Simulation summary

Within evGW0@PBEsol, tetragonal Pb<sub>2</sub>HfO<sub>4</sub> in I4/mmm (under an applied pressure of 12 GPa) is found to have a theoretical minimum direct band gap of 2.388 eV.